First-principles data

DFT (PBEsol) gives AgAlHfPd (space group F-43m) a bulk modulus B of 153 GPa.

DFT (PBEsol) predicts that MgSiTe4Tl2 (space group I-42m) has a bulk modulus B of 27 GPa.

hybrid DFT (HSE06) gives AlN3Sc2 (space group I4/mmm) a bulk modulus B of 223 GPa.

DFT (PBEsol) gives Mg2Y3Ag (space group P4/mmm) a bulk modulus B of 51 GPa.

PET-OMat-S (machine-learned potential) predicts that FeZr3 (space group P4/mmm) has a bulk modulus B of 102 GPa.

PET-OMat-S (machine-learned potential) gives ZnGa2S2Se2 (space group P1) a bulk modulus B of 40 GPa.

DFT (PBEsol) predicts that HfNiSi2 (space group P4/nmm) has a bulk modulus B of 150 GPa.

DFT (PBEsol) gives Ag4Au3In2 (space group C2/m) a bulk modulus B of 121 GPa.

DFT (PBEsol) predicts that BaBeAsH (space group P3m1) has a bulk modulus B of 59 GPa.

DFT (PBEsol) gives PdPt3 (space group P6_3/mmc) a bulk modulus B of 264 GPa.

PET-OMat-S (machine-learned potential) predicts that CrGaInO6Sc (space group R3) has a bulk modulus B of 175 GPa.

DFT (PBEsol) gives GaO4Ta (space group C2/m) a bulk modulus B of 180 GPa.

PET-OMat-S (machine-learned potential) predicts that GeHf3Ni2Si3 (space group Cm) has a bulk modulus B of 160 GPa.

CHGNet 0.3.0 (machine-learned potential) predicts that La2WO6 (space group P21/c) has a bulk modulus B of 52 GPa.

PET-OMAD-S (machine-learned potential) gives Ba3SrSe3Te (space group Immm) a bulk modulus B of 37 GPa.

PET-OMAD-S (machine-learned potential) gives Al2In3N2P3 (space group Imm2) a bulk modulus B of 95 GPa.

DFT (PBEsol) gives MoNi3 (space group P6_3/mmc) a bulk modulus B of 255 GPa.

DFT (PBEsol) predicts that YPt2Ge2 (space group P4/nmm) has a bulk modulus B of 144 GPa.

PET-OMat-S (machine-learned potential) predicts that VRh2 (space group Pnma) has a bulk modulus B of 228 GPa.

DFT (PBEsol) gives CMn3Sn (space group Cmcm) a bulk modulus B of 162 GPa.

PET-OMAD-S+D3(BJ) (machine-learned potential) predicts that ordered Mg0.5Zn0.5Te (space group Pmn2_1) has a bulk modulus B of 45 GPa.

rVV10 predicts that Se10Sn4Ti (space group P-3m1) has a bulk modulus B of 35 GPa.

SevenNet-l3i5 (machine-learned potential) gives Ru4Ir4Ni (space group I4/mmm) a bulk modulus B of 312 GPa.

DFT (PBEsol) gives CaI4Li2 (space group C2/m) a bulk modulus B of 12 GPa.

PET-OMAD-S (machine-learned potential) predicts that InTe4Y5 (space group I4/m) has a bulk modulus B of 58 GPa.

DFT (PBEsol) gives HgKSnTe4Tl (space group I222) a bulk modulus B of 23 GPa.

DFT (PBEsol) gives Cu8Ti (space group I4/mmm) a bulk modulus B of 161 GPa.

SevenNet-0 (machine-learned potential) predicts that Cl6NaRb2Y (space group Fm-3m) has a bulk modulus B of 19 GPa.

PET-MAD-S 1.6 (machine-learned potential) gives Be3CdTe4 (space group I-42m) a bulk modulus B of 51 GPa.

MACE-MPA-0 (machine-learned potential) predicts that MoNb6Ta4Ti (space group Imm2) has a bulk modulus B of 176 GPa.

MACE-MPA-0 (machine-learned potential) gives AlAs3Ga2 (space group Cc) a bulk modulus B of 72 GPa.

HSEsol gives RbCaH3 (space group Pm-3m) a bulk modulus B of 27 GPa.